Simulation summary

3C-silicon carbide, P at the Si position complexed with an interstitial H atom (P(Si)–Hᵢ), ground-state structure at each charge state q
functional: r²SCAN
remark: the pair may not be bound; not checked against measurements
relaxation volume of the defect with charge +2, electron chemical potential at the VBM: 0.3 Å3
trace of the relaxation volume tensor for q = +2, E_F at the CBM: -0.6 Å3
minimum dE_f/dε over defect orientations for biaxial tensile strain in the (001) plane, q = +2, E_F at the VBM: -16 meV/%
largest (most positive) strain derivative of the formation energy among defect orientations, (001) biaxial tension, charge state +2, Fermi level at the valence band maximum: 16 meV/%
minimum ∂E_form/∂ε over orientations, uniaxial tension along [110] with lateral relaxation, charge state +2, Fermi level at E_v: -30 meV/%
max. dE_f/dε over orientations (uniaxial stress ∥ [110], tensile ε > 0, q = +2, E_F = E_VBM): 22 meV/%

ordered Hf₀.₅Zr₀.₅O₂ (space group Pc), O-site vacancy complexed with a Zr-site vacancy (V(O)–V(Zr)), ordered alloy, lowest-energy configuration for each charge state
functional: DD-r2SCAN
remark: not checked against measurements
relaxation volume of the defect with charge -2, electron chemical potential at the VBM: 5.7 Å3
trace of the relaxation volume tensor for q = -2, E_F at the CBM: 1.3 Å3
change in formation energy per unit tensile biaxial strain in the (001) plane for charge state -2 with the Fermi level at the valence band maximum: 5 meV/%
strain derivative of the defect formation energy under uniaxial tension along [100], charge state -2, Fermi level at the VBM: 29 meV/%